Calculated properties

DFT-r2SCAN run on Mn2 S1 Se2 in P-1, no. 2 finished: computed VBM–CBM gap = 0.00 eV
r²SCANh run on Cl4 Fe2 O1 in P-1, no. 2 finished: computed VBM–CBM gap = 3.03 eV
PBEsol+DMFT at 600 K run on Fe1 I2 in P-3m1, no. 164 finished: magnetic-ion contribution to the states at the poorer edge of that gap = 85 %
DFT-PBE run on Be3 Co2 Hf1 in P6/mmm, no. 191 finished: formation energy from the elements = -0.33 eV/atom